Calculated properties

| Crystal | Symmetry | Functional | Result |
|---|---|---|---|
| orthorhombic TiCsF5 | Immm | DFT (r2SCAN) | V/N 21.9 Å3/atom |
| tetragonal Ru3VTa4 | P4/mmm | DFT (r2SCAN) | unscreened plasma energy of the conduction electrons 3.89 eV; lowest unscreened intraband plasma energy over electric-field directions 3.70 eV; first (lowest) plasmon energy 16.20 eV; solar absorptance of an opaque sample 39 %; visible transmittance T_vis at a film thickness of 10 nm 14 %; spectral width of the hyperbolic regime 0.00 eV |
| monoclinic ULaK2Te4 | P2/m | r²SCAN+rVV10 shifted to the HSE06 gap | index of refraction at 589 nm for light polarized 12° from the c-axis 2.32; refractive index at 589 nm for light polarized at 31° to a 2.36; index of refraction along b at a wavelength of 589 nm 2.37 |
| orthorhombic MnCs2S2 | Ibam | r²SCAN+rVV10 | hole effective mass along the c axis 3.1 m_0; hole eff. mass (a direction) 11 m_0; m*h,b 33 m_0 |
| tetragonal Tl3Ho5 | I4/mcm | DFT (r2SCAN) | spectral width of the hyperbolic regime 0.00 eV; mean imaginary dielectric constant ε₂ due to interband transitions at wavelengths of 800 to 2500 nm 38 |
| triclinic XeF2N2O4 | P-1 | r²SCAN+rVV10 | conduction-band effective mass at 24° from [11−1] 1.1 m_0; conduction-band effective mass at 16° from [1−10] 2.2 m_0; electron effective mass me* at 18° from c 4.1 m_0 |
| Ca6Bi2ON | Fm-3m | DFT (r2SCAN) | N-site Vzz 0.00 ×10²¹ V/m² |
| triclinic Rb2U3O20I4 | P-1 | DFT (r2SCAN) | second-order elastic constant C11 89.2 GPa; second-order elastic constant C12 9.0 GPa; second-order elastic constant C13 14.4 GPa; second-order elastic constant C22 28.2 GPa; second-order elastic constant C23 11.7 GPa; second-order elastic constant C33 35.3 GPa |